Compound  Symmetry  System  Theory  Remark  Substitution energy [eV]
stannite Cu$_2$ZnGeTe$_4$  -  Ag dopant on a Cu site, 1 in every 8 substituted  rMS-RPBEl  doubtful: it includes the strain energy of another functional's geometry  0.12
Na$_2$In$_2$GeSe$_6$  Cc, #9  Sb dopant on a Ge site, 1 in every 4 substituted  GGA-PBEsol  -  1.27
Sr$_2$TiOsO$_6$  Fm$\bar{3}$m, #225  N dopant on an O site, 1 in every 18 substituted  r²SCAN  -  3.01
beta-NiMn  -  Al dopant on a Mn site, 1 in every 16 substituted  r2SCAN+rVV10  doubtful: it includes the strain energy of another functional's geometry  -0.56
Zr$_3$ZnIn$_2$  P4/mmm, #123  Pb dopant on an In site, 1 in every 18 substituted  HSE  -  0.41
ordered Mg$_{0.75}$Cd$_{0.125}$Zn$_{0.125}$O  Cmmm, #65  Cu dopant on a Mg site (site 2 of 2), 1 in every 12 substituted  mBEEF  doubtful: it includes the strain energy of another functional's geometry  4.80
Ti3C2N  C2/m  Hf substituting for Ti (site 2 of 2), 1 in 15  GGA-PBEsol  -  0.29
La$_4$N$_2$Se$_3$  C2/c, #15  Sb dopant on a Se site (14-fold site), 1 in every 12 substituted  AM05  doubtful: it includes the strain energy of another functional's geometry  3.42
Mg$_{15}$Sc  P$\bar{6}$m2, #187  Zn dopant on a Mg site (site 3 of 5), 1 in every 45 substituted  r²SCAN  -  -0.06
η-carbide Nb$_3$Cr$_3$C  -  Sc dopant on a Nb site, 1 in every 12 substituted  BEEF-vdW  doubtful: it includes the strain energy of another functional's geometry  0.54
Y5S7  C2/m  Se substituting for S (site 2 of 4), 1 in 21  GGA-PBEsol  -  0.58
K$_2$Te$_5$  C2/m, #12  Br dopant on a Te site (4-fold site), 1 in every 20 substituted  HSE  doubtful: it includes the strain energy of another functional's geometry  0.63
La$_2$Ir$_4$AlSn$_3$  P$\bar{4}$m2, #115  Cd dopant on an Al site, 1 in every 4 substituted  r²SCAN  -  1.17
Hf$_2$Zn  I4/mmm, #139  Ti dopant on a Hf site, 1 in every 18 substituted  GGA-PBEsol  -  0.14
AuGaS$_2$  R$\bar{3}$m, #166  N dopant on a S site, 1 in every 14 substituted  r2SCAN+rVV10  -  2.53
Nb$_2$Pd  P4/nmm, #129  Ta dopant on a Nb site (next to 13 Nb and 1 Pd), 1 in every 16 substituted  r2SCAN+SOC  doubtful: it includes the strain energy of another functional's geometry  -0.01
ordered GeS$_{0.5}$Se$_{0.25}$Te$_{0.25}$  Cc, #9  Bi dopant on a Te site, 1 in every 4 substituted  HSE  doubtful: it includes the strain energy of another functional's geometry  1.32
HfPdSi  Pnma  Ta substituting for Hf, 1 in 16  PET-OMat-S (machine-learned potential)  -  0.93
Hf3GeO8  I-42m  Ga substituting for Ge, 1 in 4  r2SCAN+rVV10  -  1.97
ordered Hf$_{0.5}$Ti$_{0.5}$SeTe  P3m1, #156  Bi dopant on a Te site (site 2 of 4), 1 in every 12 substituted  HSE06+D3(BJ)  doubtful: it includes the strain energy of another functional's geometry  1.35
UPt$_2$Sn  P6$_3$/mmc, #194  Ga dopant on a Sn site, 1 in every 8 substituted  GGA-PBEsol  -  0.17
ordered CoAs$_{0.25}$Sb$_{0.75}$  Pmm2, #25  Bi dopant on an As site, 1 in every 4 substituted  GGA-PBEsol  -  0.85
Ni$_8$AgCu$_4$Sn$_3$  Pmmm, #47  Co dopant on a Ni site (next to 2 Ag, 4 Cu, 4 Ni and 2 Sn), 1 in every 16 substituted  r²SCAN  -  0.82
BeZn3Te4  P-43m  Se substituting for Te, 1 in 16  r²SCAN  -  -0.50
SrAl  Cmcm  Sn substituting for Al (4-fold site), 1 in 16  HSE  -  -0.74
wolframite-type magnesium tungstate  -  Sc dopant on a W site, 1 in every 4 substituted  HSE  doubtful: it includes the strain energy of another functional's geometry  3.74
AuAlS$_2$  Ibam, #72  Hg dopant on an Al site, 1 in every 8 substituted  HSE06+D3(BJ)  doubtful: it includes the strain energy of another functional's geometry  3.56
Fe$_4$Co$_5$Ni$_7$  P2/m, #10  Zn dopant on a Fe site (site 4 of 4), 1 in every 8 substituted  PET-OMat-S (machine-learned potential)  -  0.01
Ag$_2$CuAsS$_4$  I$\bar{4}$, #82  Hg dopant on an Ag site (site 1 of 2), 1 in every 8 substituted  r²SCAN  -  0.79
rock salt gallium telluride  Fm$\bar{3}$m, #225  Se dopant on a Te site, 1 in every 16 substituted  PET-OMat-S (machine-learned potential)  -  -0.21
Nb$_2$O$_2$F$_3$  C2/c, #15  N dopant on an O site, 1 in every 8 substituted  GGA-PBEsol  -  2.43
Hf$_2$TaS$_4$Se$_2$  P$\bar{1}$, #2  Sb dopant on a Se site, 1 in every 8 substituted  rev-vdW-DF2  doubtful: it includes the strain energy of another functional's geometry  2.47